DFT (PBEsol) predicts that BaCCaF2O3 in P6_3/mmc has a transverse speed of sound in a polycrystal of 2.836 km/s and an elastic Debye temperature of 397.5 K.

DFT (PBEsol) gives BaLaMnO4 in I4mm a transverse speed of sound in a polycrystal of 2.865 km/s and an elastic Debye temperature of 396.8 K.